Calculated properties

1. wurtzite GaN (P63mc), Li on Ga's site next to Si on Ga's site, charge -1, Cs symmetry, local vibrational mode: the highest of 5 found about its light atoms, mainly a stretch of N-Si: r²SCAN (remark: further local modes may be missing) modal KE fraction (N neighbour, 1.72 Å from defect Si) 0.71, proportion of the vibrational mode's kinetic energy localised on the silicon of the defect 0.23, polar angle θ of the displacement relative to c (defect Si) 7 °
2. B_Pt defect 4.0 Å beneath the Si-terminated (011) surface of PtSi, axes b < a < c, B relaxes off the site: r²SCAN+rVV10 on rescaled rev-vdW-DF2 geometries (remark: the same calculation in rev-vdW-DF2 missed its lab check on pure metals) substitution energy E_sub with BH3 gas minus 3/2 H2 as the B reservoir and solid Pt as the Pt reservoir 1.62 eV
3. W_6 adsorbed on Cl-covered α-cristobalite SiO2(101) (4.9 Cl/nm²), lowest form found, unreacted with the surface: rev-vdW-DF2 (remark: the same calculation in r2SCAN+rVV10 missed its lab check; rests on an intact structure that is metastable against reacting with the surface) binding energy per atom relative to isolated adatoms (positive = bound) 4.85 eV, excess energy per atom relative to the bulk metal 3.57 eV, Eb/n relative to isolated gas-phase atoms (positive = bound) 5.16 eV, fragmentation energy into adsorbed clusters of 4 and 2 atoms 6.90 eV, fragmentation energy into adsorbed clusters of 3 and 3 atoms 8.05 eV
4. the gas-phase dissociative electron attachment e⁻ + Ir(thd)(CO) → Ir(thd)⁻ + CO, thd: 2,2,6,6-tetramethyl-3,5-heptanedionato: r²SCAN-D4//ωB97X-D3(BJ) (remark: not checked against measurements; a ground state's spin is unsure) thermochemical reaction threshold ΔE(0 K) 2.66 eV
5. single gas-phase pair of neutral Ne and Ca atoms, lowest electronic state found, relative to the separate atoms: scalar-relativistic LDA (remark: not checked against measurements) pair potential V(r) at r = 0.4 Å 937.3 eV, pair potential V(r) at r = 0.45 Å 699.7 eV, pair potential V(r) at r = 0.5 Å 515.7 eV, pair potential V(r) at r = 0.6 Å 285.1 eV, pair potential V(r) at r = 0.7 Å 166.9 eV, pair potential V(r) at r = 0.8 Å 104.5 eV
6. otherwise hydrogen-covered germanium (110) surface, reaction Br* + H* → HBr(g) (recombinative desorption) at two bonded surface atoms (Ge-Br and Ge-H), 1.36 nm² cell: HSE06-D3(BJ)//r²SCAN+rVV10 (remark: not checked against measurements) ΔE to the non-interacting products (reaction energy) 2.35 eV, reaction energy with products still adsorbed 1.96 eV, E_des (product) 0.39 eV
7. single gas-phase pair of neutral Se and Pd atoms, lowest electronic state found: scalar-relativistic r²SCAN highest occupied one-electron energy level at an internuclear separation of 0.3 Å -5.49 eV, highest occupied one-electron energy level at an internuclear separation of 0.4 Å -1.00 eV, highest occupied one-electron energy level at an internuclear separation of 0.45 Å -6.12 eV, highest occupied one-electron energy level at an internuclear separation of 0.5 Å -6.73 eV, highest occupied one-electron energy level at an internuclear separation of 0.6 Å -5.96 eV, highest occupied one-electron energy level at an internuclear separation of 0.7 Å -6.27 eV
8. an interstitial O2 molecule in amorphous In-Ga-Zn oxide (In:Ga:Zn = 5:1:3), at a site beside a void where it rests at charge 0 as a triplet O2 molecule, with O bonded to Zn at 2.40 Å, In at 2.62 Å, and O bonded to no metal: HSE06 (relaxed in HSE06) (remark: a learned potential made the glass; not checked against measurements, and a related check on crystals missed; one site in one model) (2-/0) defect level below the bottom of the conduction band 0.47 eV, (1-/0) defect level below the bottom of the conduction band 0.52 eV, (2-/1-) defect level below the bottom of the conduction band 0.41 eV
9. a free-standing (001) film of 8 cation layers cut from tetragonal (P42/nmc) HfO2, indexed on a 3.6 × 3.6 × 5.2 Å cell, with 2 H2O taken up on each face per 25 Å² cell: r²SCAN+rVV10 (remark: not checked against measurements; it may have no barrier to the lower form; only metastable) average bond length d_avg in cation layer 1 from the surface (mean of both sides of the slab) 2.177 Å, average bond length d_avg in cation layer 2 from the surface (mean of both sides of the slab) 2.144 Å, average bond length d_avg in cation layer 3 from the surface (mean of both sides of the slab) 2.159 Å, average bond length d_avg in cation layer 4 from the surface (mean of both sides of the slab) 2.154 Å
10. amorphous Al2O3 on an amorphous InGaZn4O7 substrate, mean line of the regular O atoms inside the amorphous Al2O3 in a stack: PBEsol ΔSCF on HSE06 geometries (remark: one small model of the interface; includes this model's interface dipole) O 1s XPS peak shift towards higher binding energy from the average position inside the amorphous InGaZn4O7 0.50 eV
11. Ga-Zn-O in the amorphous phase (Ga:Zn at. ratio 1:5), Zn atom (bonded to 3 O; 3.89 Å from the defect) at an O vacancy holding one H (charge +1; as H on metal; the missing O was bonded to 4 Zn; nearest metals Zn at 1.7 Å, Zn at 2.1 Å, Zn at 2.8 Å, Zn at 3.2 Å and Zn at 3.6 Å): r²SCAN (remark: such values missed their lab check; a learned potential made the glass; includes a lasting rearrangement of the glass) C_Q(⁶⁷Zn) 51.0 MHz, quadrupolar asymmetry 0.28
12. amorphous In-Ga-Zn oxide (In:Ga:Zn = 5:1:6), O atom (bonded to 3 In and 1 Zn; 2.61 Å from the defect) at an O vacancy holding one H (charge +1; as H on metal; the missing O was bonded to 2 In and 2 Zn; nearest metals Zn at 2.0 Å, In at 2.3 Å, Zn at 2.4 Å, In at 2.5 Å and Zn at 2.9 Å): r²SCAN (remark: such values missed their lab check; a learned potential made the glass; the sign means little, as η is near 1) electric quadrupole coupling constant C_Q of the O-17 nucleus -1.48 MHz, quadrupolar asymmetry 0.99
13. NH3 adsorbed on the (111) face of iridium after preadsorption of 1.2 C5H4CH3 groups per nm², 1.61 nm² cell: rev-vdW-DF2 net QTAIM charge on the adsorbate 0.20 e, adsorption-induced work function change -0.44 eV, highest harmonic vibrational frequency of the adsorbate 3428 1/cm
14. amorphous InGaZnO4 cooled from the melt at 3 K/ps, interstitial H (charge 0; as H on metal; nearest metals Zn at 1.7 Å, Zn at 1.8 Å, Ga at 2.9 Å, Zn at 3.4 Å and Zn at 3.5 Å): HSE06 on r²SCAN geometries (remark: not checked against measurements; a learned potential made the glass; this form is never the stable one in HSE06) second-moment width √M2 of the full In, Ga and H ESR hyperfine envelope 19.5 mT, second-moment width √M2 of the full In, Ga and H ESR hyperfine envelope omitting the nucleus with the largest share of M2 13.7 mT, PR_spin (fraction of cell, ≈170 atoms) 0.035
15. CH3NC(CH3)NCH adsorbed on Al/Rh-terminated RhAl(110): RPBE//rev-vdW-DF2 (remark: the same calculation in rev-vdW-DF2 missed its lab check) ΔEf (vs. CH4(g), NH3(g), H2(g)) 6.16 eV
16. gas-phase reaction Sc(OEt)3 → ScH(OEt)2 + MeCHO: ωB97M-V//PBE0-D3(BJ) (remark: not checked against measurements) 298 K reaction enthalpy 235.7 kJ mol⁻¹, ΔG_rxn at 298 K and 1 bar 192 kJ mol⁻¹, ΔG_rxn at 500 K and 1 bar 158 kJ mol⁻¹, ΔG_rxn at 700 K and 1 bar 125 kJ mol⁻¹
17. initially unpassivated silver (100) surface with chlorine adsorbed to an areal density of 0.8 atoms/nm², reaction Cl(g) → Cl(surface), 1.33 nm² cell: RPBE//r²SCAN+rVV10 (remark: r2SCAN+rVV10 missed its lab check) integral reaction energy at this coverage, averaged from zero coverage -2.66 eV
18. cubic In2O3, N_{O}-N_{O} complex, charge +3, spin 1/2, about C1 symmetry, nucleus: N with 1 N at 1.18 Å and 2 In at 2.40 to 2.45 Å, part of the defect and with the most spin: PBEsol on HSE06 geometries ¹⁴N isotropic hyperfine coupling constant 3.04 MHz, axial part b of the ¹⁴N hyperfine interaction (A∥ = a_iso + 2b) 21.0 MHz, e²Qq/h (¹⁴N) 4.57 MHz, spin-up minus spin-down electron count in the atom's Voronoi cell 0.395 electrons
19. the reaction MoO2Br2(g) + 3/2 Si2H6(g) → Mo(s) + SiBr2(g) + 2 SiO(g) + 9/2 H2(g): ωB97M-V with measured sublimation enthalpies (remark: this method missed its lab check) heat of reaction at 298 K (ΔH) 1.05 eV
20. periclase (MgO), Li_{Mg} center, charge -1, no free-carrier scattering, 1e20 defects/cm³, 300 K, relaxation-time approximation: HSE06 (partly with r²SCAN force constants) + T-matrix and Boltzmann transport (remark: the same calculation in r2SCAN missed its lab check on dopants that give free carriers; the defect's scattering is probably a little low) cut-off frequency below which phonon modes account for 50% of the lattice heat conduction 6.1 THz, phonon mean free path at 50% cumulative thermal conductivity 41 nm
21. wurtzite AlN co-doped with Ca (16.7% of cation sites) and Hf (16.7% of cation sites), (0001) film at -1% biaxial strain, one quasi-random Al32Ca8Hf8N48 cell: r²SCAN+rVV10 mean Al charge state from Bader partitioning, positive for electron loss 2.49 e, mean Ca charge state from Bader partitioning, positive for electron loss 1.43 e, mean Hf charge state from Bader partitioning, positive for electron loss 2.29 e, mean N charge state from Bader partitioning, positive for electron loss -2.28 e
22. AlN(10-10), with one NH2 on each top Al and one H on each top N, after replacing 2.2 NH2 per nm² by Cl, reaction NH2(surface) + HCl(g) → Cl(surface) + NH3(g), 0.93 nm² cell: RPBE//r²SCAN+rVV10 (remark: not checked against measurements) integral reaction energy at this coverage, averaged from zero coverage -0.98 eV, average reaction energy from 1.1 per nm² to this coverage -0.98 eV
23. an isolated pair of neutral Ga and Sb atoms, lowest electronic state found, spin-unrestricted: scalar-relativistic r²SCAN expectation value of S² at a separation of 0.3 Å 0.00, expectation value of S² at a separation of 0.35 Å 2.00, expectation value of S² at a separation of 0.4 Å 1.00, expectation value of S² at a separation of 0.45 Å 2.01, expectation value of S² at a separation of 0.5 Å 2.01, expectation value of S² at a separation of 0.6 Å 0.07
24. Hf–N bond breaking by HF(aq) aided by H3O⁺(aq) at an oxidized hafnium nitride surface (cluster model: Hf(OH)3-NHHf(OH)3), 3 further explicit waters, etchant at 1 mol/L, its parts already together, a path on which the metal first binds the new group: LC-ωPBE-D3(BJ)/SMD//B3LYP-D4 (remark: this method missed its lab check; includes the metal's uptake of water; the metal may hold too few waters; forms with a further bridge, which can be much lower, were left out) Gibbs free energy of association of the separated reactants into the reactant complex at 25 °C -198.7 kJ mol⁻¹, relative Gibbs energy of TS1 (Hf-F formation, 25 °C, separated reactants taken as zero) -166.2 kJ mol⁻¹, ΔG(separated reactants → intermediate) at 25 °C, with the bond still intact and a new ligand other than water on the metal -248.0 kJ mol⁻¹, free energy of the product complex with respect to the isolated reactants at 25 °C -312.3 kJ mol⁻¹
25. gas-phase DEA channel Mo(C2H4)(CO)3 + e⁻ → Mo(CO)3⁻ + C2H4: PBE0-D3(BJ)//ωB97X-D3(BJ) (remark: not checked against measurements) thermochemical reaction threshold ΔE(0 K) 0.06 eV
26. CH3CH2SH on pristine InP(110), coverage 0.68 per nm², intact: rev-vdW-DF2//r²SCAN+rVV10 (remark: the same calculation in r2SCAN+rVV10 missed its lab check) E_ads (negative for stable adsorption) -0.92 eV
27. SiF3Br⁺ → SiF2Br⁺ + F (gas phase): ωB97M-V//ωB97X-D3(BJ) (remark: not checked against measurements) reaction energy for dissociation at 0 K 3.66 eV
28. crystalline silicon (Fd-3m) with 9.2×10²⁰ cm⁻³ of germanium impurities occupying 1.85% of the lattice sites, periodic array of neutral dopants, at the undoped r2SCAN lattice, no spin-orbit coupling: HSE06 on r²SCAN geometries (remark: this method missed its lab check) theoretical change in Eg with doping (host-like valence edge to host-like conduction edge) -0.008 eV
29. an adlayer of Cp on Si-terminated tetragonal WSi2(112), 1.66 nm² cell: r²SCAN+rVV10//rev-vdW-DF2 (remark: not checked against measurements) mean formation energy per adsorbate at 4.2 per nm², against CH4(g) and H2(g) 5.92 eV, mean formation energy per adsorbate at 4.8 per nm², against CH4(g) and H2(g) 6.08 eV
30. gas-phase dissociative ionization e⁻ + GeH2(vinyl) → GeH2⁺ (as loosely held pieces) + C2H3 + 2 e⁻: ωB97M-V//ωB97X-D3(BJ) (remark: not checked against measurements) thermochemical reaction threshold ΔE(0 K) 11.23 eV
31. W at the (10-11)[1-210] symmetric tilt grain boundary in hcp Ru, 1.52 solute atoms per nm²: r²SCAN (remark: this method missed its lab check) minimum segregation energy over all sites, relative to the most stable bulk Ru site (negative if bound) -0.21 eV
32. clean Si(001)-2x1, reaction Si3H8(g) → SiH(SiH3)2* + H* (dissociative adsorption) at the two atoms of one dimer (bare Si and bare Si), 2.36 nm² cell: rev-vdW-DF2//r²SCAN+rVV10 (remark: r2SCAN+rVV10 missed its lab check on barriers) activation energy from the adsorbed state 0.35 eV, TS energy vs. separated reactants -0.43 eV, Ea,rev 2.07 eV, overall barrier height, largest energy difference between any state and a later, higher one 0.35 eV